{"compound": "InGaZnO4", "space_group": "P2/m", "system": "Si on Ga's site next to a vacancy of In, Ga and Zn ordered in rows, charge -2, on the In site with 6 O at 2.15 to 2.21 Å", "method": "r2SCAN meta-GGA", "Q_O (Bader, single atom at r = 3.3 Å from the defect centre) [e]": -1.28, "Q_In (Bader, single atom at r = 3.6 Å from the defect centre) [e]": 1.93, "Q_O (Bader, single atom at r = 4.1 Å from the defect centre) [e]": -1.28, "Q_In (Bader, single atom at r = 4.2 Å from the defect centre) [e]": 1.94, "Q_O (Bader, single atom at r = 4.3 Å from the defect centre) [e]": -1.30, "Q_In (Bader, single atom at r = 4.3 Å from the defect centre) [e]": 1.93}
{"compound": "Cu(100) + 3.9 I/nm² (adsorbed on the bare surface)", "system": "reaction 1/2 I2(g) → I(surface), 1.01 nm² slab cell", "method": "RPBE//r2SCAN+rVV10", "remark": "r2SCAN+rVV10 missed its lab check", "ΔE_r averaged over coverage from 0 to this value [eV]": -1.41, "mean reaction energy between 1.0 nm⁻² and this coverage [eV]": -1.43}
{"compound": "amorphous In-Ga-O with In:Ga = 1:1", "system": "H atom (of a hydroxyl; nearest O at 1.011 and 1.62 Å; its O has Ga at 2.13 Å (which has 5 O), In at 2.24 Å (5 O), In at 2.36 Å (6 O), In at 2.57 Å (6 O)) at interstitial H (charge -1; as a hydroxyl; nearest metals Ga at 2.5 Å, In at 2.6 Å, In at 2.8 Å, In at 2.9 Å and In at 3.0 Å)", "method": "HSE06 on r2SCAN geometries", "remark": "such values missed their lab check, which had only other elements; a learned potential made the glass; metals trap two of the electrons, and in HSE06 such forms are almost never as stable as charge +1; includes a lasting rearrangement of the glass", "²H QCC (C_Q) [MHz]": 0.170, "asymmetry parameter of the nuclear quadrupole interaction": 0.06}
{"compound": "atomic phosphorus adsorbed on IrAl(110) exposing both Al and Ir atoms", "method": "rev-vdW-DF2", "remark": "this method missed its lab check", "formation energy ΔE_f with respect to gaseous PH₃ and H₂ [eV]": -1.35}
{"compound": "bcc W(110) / C2/m CuAl(010) junction", "system": "bottom-to-top order, 19:2 surface-cell match, maximum strain 0.4%, 2° twist between close-packed rows of successive crystals", "method": "PBEsol with spin–orbit coupling + Landauer transport", "remark": "the same calculation in r2SCAN missed its lab check on sharp joins of pure metals; an idealized interface", "area-normalized resistance [fΩ m²]": 2.96, "R̄ (incident from bottom W) [%]": 70.0, "mean backscattering probability for electrons from the upper CuAl [%]": 64.4, "Landauer conductance per unit cross-sectional area [×10¹⁵ S/m²]": 0.2270}
{"compound": "aqueous conversion of [Co(OH)3(H2O)3] (octahedral, singlet) to [Co(OH)3(H2O)2] (trigonal bipyramidal, quintet)", "system": "mass-balanced with liquid-phase water", "method": "PBE0-D3(BJ)/SMD//B3LYP-D4 with no outer waters", "remark": "not checked against measurements", "standard free energy change ΔG° at 25 °C [kJ mol⁻¹]": -45.0}
{"compound": "bare Co(0001) surface", "system": "ordered monolayer of the alkyne C10H18 (R-C≡CH → RCC* + ½ H2, R = octyl), areal density 3.81 nm⁻², 1-molecule supercell", "method": "rev-vdW-DF2", "remark": "not checked against measurements", "average reaction energy per adsorbate (uncoated surface and gas as reference, negative = favourable) [eV]": -2.64, "area-normalized reaction energy with respect to the uncoated substrate and the vapor (negative values favorable) [eV/nm²]": -10.1, "work function of the unfunctionalized surface [eV]": 5.22}
{"compound": "(0001)-oriented hexagonal La₂O₃ with a hydroxyl-terminated surface carrying 10.0 OH sites per nm²", "system": "HfCl4 adsorbed, in-plane cell area 1.20 nm²", "method": "ωB97M-V//r2SCAN+rVV10", "remark": "not checked against measurements; includes a rearrangement of the surface; the slab has a lower form; the surface has many forms, and lower ones may exist", "molecular E_ads, negative for exothermic adsorption [eV]": -4.02}
{"compound": "gas-phase negative ion formation via e⁻ + GeCl₃(NH₂) → GeCl₂(NH₂) + Cl⁻", "method": "B2GP-PLYP-D3(BJ)//ωB97X-D3(BJ)", "remark": "not checked against measurements", "thermodynamic threshold energy at 0 K [eV]": 0.33}
{"compound": "a free-standing (112) film of 6 cation layers cut from anatase (I41/amd) TiO2", "system": "with 1 H2O taken up on each face per 29 Å² cell", "method": "r2SCAN on r2SCAN+rVV10 geometries", "remark": "not checked against measurements; sensitive to the arrangement of H", "absolute vacuum-level difference between the two surfaces [eV]": 0.00}
{"compound": "Mo(110) + 14.3 Br/nm² (adsorbed on the bare surface)", "system": "removal of one surface atom as MoBr3(g), 0.84 nm² slab cell", "method": "RPBE//r2SCAN+rVV10", "remark": "not checked against measurements; a rebuilt layer, which a real surface needn't reach; an upper bound", "E_removal (easiest site found, any ligands from the surface) [eV]": 0.03}
{"compound": "niobium–tin neutral-atom pair in isolation", "system": "lowest electronic state located, positive if the negative end points away from Sn", "method": "scalar-relativistic r2SCAN", "μ(R = 0.8 Å) [D]": -3.96, "μ(R = 0.9 Å) [D]": -4.28, "μ(R = 1 Å) [D]": -4.56, "μ(R = 1.1 Å) [D]": -6.01, "μ(R = 1.2 Å) [D]": -5.43, "μ(R = 1.3 Å) [D]": -2.27}
{"compound": "gas-phase reaction MoI3 + NH3 → MoI2(NH2) + HI", "method": "PBE0-D3(BJ)", "remark": "not checked against measurements", "enthalpy change of the reaction at 298 K [kJ mol⁻¹]": 53.3, "reaction entropy change at 298 K, 1 bar [J/(mol K)]": 9}
{"compound": "gas-phase silyl group transfer between TiBr₄ and Si₂H₆ producing Ti(SiH₃)Br₃ and SiH₃Br", "method": "ωB97X-D3(BJ)", "ΔS_r(T = 298 K, P = 1 bar) [J/(mol K)]": 18.4, "change in zero-point energy on reaction [kJ mol⁻¹]": 1.3}
{"compound": "SiH2I2 adsorbed on Si-terminated PtSi(011) (axes b < a < c) precovered with 6.3 Cl per nm²", "system": "slab cell with a surface area of 1.58 nm²", "method": "rev-vdW-DF2", "remark": "the surface itself rearranges", "I–Si bond length in the adsorbate [Å]": 2.46, "Si–H bond length in the adsorbate [Å]": 1.49}
{"compound": "Cl-covered Si(001)-2×1, strained by −1.5% in its plane", "system": "reaction GeH4(g) + Cl* → H* + GeH3Cl(g) (exchange with a surface group; the two bonds swap partners) at a surface Si atom, 2.29 nm² cell", "method": "RPBE//r2SCAN+rVV10", "remark": "not checked against measurements", "energy of adsorption before reaction, with negative values for bound states [eV]": 0.08, "E_rxn (separated products vs. separated reactants) [eV]": 0.00, "pre-desorption reaction energy, from separated reactants to adsorbed products [eV]": 1.14}
{"compound": "WOCl₄ + N₂H₄ → W(NH₂NH)(OH)Cl₄ (addition, gas phase)", "method": "CCSD(T)//ωB97X-D3(BJ)", "remark": "not checked against measurements; its basis overbinds saddles with such heavy atoms, so the barrier is probably too low", "singlet TS enthalpy relative to isolated reactants (T = 298 K) [kJ mol⁻¹]": 35.6}
{"compound": "gas-phase dissociative ionization e⁻ + Ir(acac) → Ir⁺ + acac + 2 e⁻", "system": "acac: acetylacetonato", "method": "B2GP-PLYP-D3(BJ)//ωB97X-D3(BJ)", "remark": "not checked against measurements; includes a large, rough spin-orbit shift; a ground state's spin is unsure", "thermodynamic threshold energy at 0 K [eV]": 12.18}
{"compound": "WSi2", "system": "step along [001] on the (110) surface, C11b structure, unreconstructed, one layer high, from the vicinal (310) surface with terraces 4.5 Å wide, for the W atom with 8 neighbours within 3.13 Å", "method": "DFT (PBEsol)", "displacement Δz from the ideal bulk site along the outward normal of the vicinal surface [Å]": -0.11, "average change from bulk in the lengths of bonds to neighboring atoms [%]": -1.5, "occupied d-band center relative to the Fermi level [eV]": -2.48}
{"compound": "vitreous SiO₂", "system": "one CH4 molecule, deepest energy well in a single cell, centered 3 Å from the closest atom of the undisturbed matrix, with a closest contact of 2.44 Å between H and O", "method": "rev-vdW-DF2 on r2SCAN+rVV10 geometries", "remark": "not checked against measurements; a learned potential made the glass", "energy of solution from the gas phase (negative if energetically favourable) [eV]": -0.19}
{"compound": "zinc-blende SiGe", "system": "Si-site N (N(Si)), an ordered alloy, charge 0, spin 1/2, about Td symmetry, nucleus: Si with 4 Ge at 2.39 to 2.44 Å, 2.44 Å from the atom with the most spin, mean of 12 alike", "method": "r2SCAN on HSE06 geometries", "remark": "rough, as it's sensitive to the k-mesh; the isotropic part lacks core polarization", "isotropic ²⁹Si hyperfine parameter A_iso [MHz]": -5.27, "b(²⁹Si) (A∥ = a + 2b) [MHz]": -0.96}
{"compound": "interstitial O in a non-crystalline In-Ga-Zn mixed oxide (In:Ga:Zn = 3:2:1 by moles of metal)", "system": "site where it relaxes to a peroxide ion in the 0 charge state, with one O coordinated to In at 2.10 and 2.12 Å and the other to Zn at 2.18 Å and In at 2.21 Å", "method": "r2SCAN meta-GGA", "remark": "a learned potential made the glass; not checked against measurements, and a related check on crystals missed; one site in one model", "(2-/0) thermodynamic transition level above the valence band edge [eV]": 0.34}
{"compound": "polar orthorhombic (Pca21) ZrO2 with Ge on 6.25% of the cation sites", "system": "stress-free, one quasi-random Zr30Ge2O64 cell, uniform polarization reversal with oxygen crossing the cation planes, through Pbcm", "method": "r2SCAN meta-GGA", "remark": "the same calculation in r2SCAN+rVV10 missed its lab check; real films switch at far lower fields", "homogeneous-switching coercive field from the path's steepest slope, forward [MV/cm]": 17.3, "intrinsic switching field from the maximum slope of the energy path, backward [MV/cm]": 17.3}
{"compound": "reaction Rh(chd)* → Rh* + chd* on Rh(211)", "system": "chd: 1,3-cyclohexadiene", "method": "rev-vdW-DF2", "d(Rh–C) at the transition state for the bond being cleaved [Å]": 2.50, "magnitude of the TS imaginary frequency with the slab atoms held fixed [1/cm]": 74, "net QTAIM charge on the adsorbate in the transition state [e]": -0.13, "zero-point vibrational energy correction to the forward reaction barrier [eV]": -0.03}